Calculations on CeOs2B2(010) surface [Fddd] (B-terminated, with CeOs2 beneath) with DFT-r2SCAN yield a Δz of surface B (positive away from the slab center) of -0.22 angstrom.
Calculations on DyNiBi(110) surface [F-43m] (DyNiBi-terminated, with DyNiBi beneath) with DFT-r2SCAN yield a Δz of surface Dy (positive away from the slab center) of -0.09 angstrom, a Δz of surface Ni (positive away from the slab center) of -0.22 angstrom and a Δz of surface Bi (positive away from the slab center) of 0.18 angstrom.
Calculations on the (110) surface of ScHf6N8 [Fm-3m] (ending in half a plane of Hf4N4 over ScHf2N4) with DFT-r2SCAN yield a Δz of surface N (positive away from the slab center) of -0.01 angstrom and a Δz of surface Hf (positive away from the slab center) of -0.24 angstrom.
With DFT-r2SCAN, we obtain for Rh3Te4(100) surface [C2/m] (terminated by half a plane of Rh, with Te beneath) a Δz of surface Rh (positive away from the slab center) of -0.26 angstrom.
Calculations on Cu2SiTe3(010) surface [Cc] (CuSiTe2-terminated, with Cu2Te2 beneath) with r²SCAN+rVV10 yield a Δz of surface Cu (positive away from the slab center) of -0.63 angstrom and a Δz of surface Si (positive away from the slab center) of -0.53 angstrom.
With DFT-r2SCAN, we obtain for dibarium trisilicate(001) surface [P2_1] (O-terminated, with Ba beneath) a Δz of surface O (positive away from the slab center) of -0.11 angstrom.
With DFT-r2SCAN, we obtain for Ca2SiO3(OH)2(100) surface [Pbca] (H-terminated, with O, O (out of SiO), Si (out of SiO), Ca, O, OH and O beneath) a Δz of surface H (positive away from the slab center) of -0.16 angstrom.
With DFT-r2SCAN, we obtain for BaLa2ZnS5(112) surface [I4/mcm] (terminated by half a plane of Zn2S2, with S beneath) a Δz of surface Zn (positive away from the slab center) of -0.49 angstrom and a Δz of surface S (positive away from the slab center) of -0.23 angstrom.
Calculations on Y3AlO6(010) surface [Cmc2_1] (terminated by 2 O, with O beneath) with DFT-r2SCAN yield a Δz of surface O (positive away from the slab center) of -0.13 angstrom.
Calculations on Sc3SiS2(011) surface [Immm] (terminated by half a plane of Sc, with S, Sc and Si beneath) with DFT-r2SCAN yield a Δz of surface Sc (positive away from the slab center) of -0.35 angstrom.
Calculations on uranium nitride chloride(001) surface [P4/nmm] (Cl-terminated, with U beneath) with DFT-r2SCAN yield a Δz of surface Cl (positive away from the slab center) of 0.07 angstrom.
Calculations on SrCu2Ga(10-11) surface [R-3m] (terminated by half a plane of Ga, with Cu beneath) with DFT-r2SCAN yield a Δz of surface Ga (positive away from the slab center) of -0.23 angstrom.
Calculations on NaSr3NbO6(11-20) surface [R-3c] (terminated by 2 Sr, with 2 O beneath) with DFT-r2SCAN yield a Δz of surface Sr (positive away from the slab center) of -0.22 angstrom.
Calculations on the (102) surface of Ba2SrO3 [Fddd] (ending in BaSrO2 over Ba2O2) with DFT-r2SCAN yield a Δz of surface O (positive away from the slab center) of -0.13 angstrom, a Δz of surface Ba (positive away from the slab center) of 0.03 angstrom and a Δz of surface Sr (positive away from the slab center) of -0.13 angstrom.
With r²SCAN+rVV10, we obtain for BaInP(101) surface [Pnma] (BaP-terminated, with Ba beneath) a Δz of surface Ba (positive away from the slab center) of -0.10 angstrom and a Δz of surface P (positive away from the slab center) of -0.05 angstrom.
Calculations on ZnMn3O7(10-14) surface [R-3] (O-terminated, with O and Mn beneath) with r²SCAN+U yield a Δz of surface O (positive away from the slab center) of -0.06 angstrom.
With r²SCAN+rVV10, we obtain for the (10-11) surface of Sr3Te2Se [P-3m1] (ending in half a plane of Sr over Te, Sr and Se) a Δz of surface Sr (positive away from the slab center) of -0.09 angstrom.
With DFT-r2SCAN, we obtain for BiRu2O6(10-12) surface [P-31m] (O-terminated, with Ru beneath) a Δz of surface O (positive away from the slab center) of 0.03 angstrom.
Calculations on Y2RuZn4(001) surface [P4/nmm] (terminated by half a plane of Y, with Y beneath) with DFT-r2SCAN yield a Δz of surface Y (positive away from the slab center) of -0.04 angstrom.
With r²SCAN+rVV10, we obtain for USbTe(001) surface [P4/nmm] (Te-terminated, with U beneath) a Δz of surface Te (positive away from the slab center) of 0.09 angstrom.
With DFT-r2SCAN, we obtain for tetragonal yttrium disilicide(001) surface (Si-terminated, with Y beneath) a Δz of surface Si (positive away from the slab center) of -0.26 angstrom.
With DFT-r2SCAN, we obtain for LaCoZn2(001) surface [Cmcm] (Zn-terminated, with LaCo beneath) a Δz of surface Zn (positive away from the slab center) of -0.20 angstrom.
With r²SCAN+rVV10, we obtain for alpha-magnesium bismuthide(0001) surface [P-3m1] (terminated by half a plane of Mg, with Bi beneath) a Δz of surface Mg (positive away from the slab center) of -1.09 angstrom.
With DFT-r2SCAN, we obtain for the (001) surface of HfVP [Pnma] (ending in Hf over P) a Δz of surface Hf (positive away from the slab center) of -0.10 angstrom.
Calculations on C6H6CuN8O4(001) surface [P2_1/c] (terminated by N (out of ON2), with N, CH, ON (out of ON2) and N beneath) with r²SCAN+rVV10 yield a Δz of surface N (positive away from the slab center) of -0.12 angstrom.
With DFT-r2SCAN, we obtain for NaGdO2(101) surface [I4_1/amd] (Na-terminated, with O beneath) a Δz of surface Na (positive away from the slab center) of -0.04 angstrom.
With DFT-r2SCAN, we obtain for Y10IrAl3(10-10) surface [P6_3/mmc] (terminated by half a plane of Y, with Y beneath) a Δz of surface Y (positive away from the slab center) of 0.06 angstrom.
Calculations on SrCrP2O7(100) surface [P2_1/c] (Sr-terminated, with O beneath) with r²SCAN+U yield a Δz of surface Sr (positive away from the slab center) of -0.34 angstrom.
With DFT-r2SCAN, we obtain for CuAgZn2(102) surface [P4/mmm] (Zn-terminated, with CuAg beneath) a Δz of surface Zn (positive away from the slab center) of 0.07 angstrom.
Calculations on 4H-zinc sulfide(10-10) surface (terminated by half a plane of Zn2S2, with ZnS beneath) with DFT-r2SCAN yield a Δz of surface Zn (positive away from the slab center) of -0.51 angstrom and a Δz of surface S (positive away from the slab center) of 0.16 angstrom.
Calculations on Ti3AlC4(110) surface [Pm-3m] (terminated by half a plane of Ti2C2, with TiAlC2 beneath) with DFT-r2SCAN yield a Δz of surface Ti (positive away from the slab center) of -0.16 angstrom and a Δz of surface C (positive away from the slab center) of -0.06 angstrom.
Calculations on C14 TaMn2(10-10) surface (terminated by half a plane of Mn, with 2 Mn and 2 Ta beneath) with DFT-r2SCAN yield a Δz of surface Mn (positive away from the slab center) of 0.06 angstrom.